Compound & Functional & W-C distance to the leaving ligand in the reactant [Å] & Total Wiberg-Mayer bond order to the leaving ligand & Relaxed force constant of the bond that breaks [N/m] & Bader charge on the leaving ligand in the reactant [e] & Electronic dissociation energy to unrelaxed fragments [kJ/mol] \\
\hline
gas-phase reaction WEt5 → WEt4 + Et & PBE0-D3(BJ) & 2.153 & 0.85 & 209 & -0.32 & 275 \\
gas-phase reaction W(CO)5(OH2) → W(CO)4(OH2) + CO & PBE0-D3(BJ) & 2.042 & 0.84 & 231 & -0.29 & 216 \\